First-principles data

PBEsol gives a neutral vacancy on the Ru sublattice in intermetallic RuCo<sub>2</sub>NiAl<sub>4</sub> (space group P4/mmm) (32-atom cell, from the pure elements) a formation energy of 1.89 eV.

HSE06 gives a neutral vacancy on the Pt sublattice (site 1 of 4) in ordered PtS<sub>0.25</sub>Se<sub>1.25</sub>Te<sub>0.5</sub> (space group P1) (24-atom cell, from the pure elements) (remark: doubtful: it includes the strain energy of another functional's geometry) a formation energy of 3.07 eV.

r2SCAN+rVV10 gives a neutral S antisite on the Se site (site 3 of 3) in ordered ZnS<sub>0.5</sub>Se<sub>0.5</sub> (space group Pm) (24-atom cell, from the pure elements) (remark: doubtful: it includes the strain energy of another functional's geometry) a formation energy of -0.32 eV.

r2SCAN+SOC predicts that a neutral N vacancy in ZrTiN2 (space group I41/amd) (32-atom cell, from the pure elements) has a formation energy of 3.27 eV.

PBEsol gives a neutral vacancy on the S sublattice (next to 4 Zn) in ordered Mg<sub>0.25</sub>Zn<sub>0.75</sub>S<sub>0.5</sub>Se<sub>0.5</sub> (space group Pm) (32-atom cell, from the pure elements) a formation energy of 3.80 eV.

PBEsol predicts that a neutral vacancy on the Cs sublattice in cesium sodium titanium fluoride (Cs<sub>2</sub>NaTiF<sub>6</sub>) (space group Fm-3m) (30-atom cell, from the pure elements) has a formation energy of 1.23 eV.

r²SCAN gives a neutral vacancy on the Ta sublattice in tantalum molybdenum carbide (Ta<sub>2</sub>Mo<sub>2</sub>C<sub>3</sub>) (space group P-1) (28-atom cell, from the pure elements) a formation energy of 3.41 eV.

PET-MAD-S 1.6 (machine-learned potential) gives a neutral vacancy on the Nb sublattice (next to 6 N) in Ta<sub>2</sub>Nb<sub>4</sub>CN<sub>5</sub> (space group C2/m) (36-atom cell, from the pure elements) a formation energy of 1.82 eV.

LDA gives a neutral vacancy on the Y sublattice (next to 2 Al and 4 S) in yttrium aluminum sulfide (Y<sub>4</sub>AlS<sub>3</sub>) (space group Cmmm) (32-atom cell, from the pure elements) (remark: doubtful: it includes the strain energy of another functional's geometry) a formation energy of 2.96 eV.

LDA gives a neutral vacancy on the P sublattice in La<sub>2</sub>PTe (space group R3m) (28-atom cell, from the pure elements) (remark: doubtful: it includes the strain energy of another functional's geometry) a formation energy of 4.21 eV.

MACE-MPA-0 (machine-learned potential) gives a neutral vacancy on the C sublattice (site 6 of 7) in Si<sub>5</sub>C<sub>7</sub> (space group Pm) (24-atom cell, Si-rich) a formation energy of 1.38 eV.

LDA predicts that the neutral H interstitial in ordered Mg<sub>0.5</sub>Cd<sub>0.25</sub>Zn<sub>0.25</sub>O (space group Cm) (32-atom cell, from the pure elements) (remark: doubtful: it includes the strain energy of another functional's geometry) has a formation energy of 0.39 eV.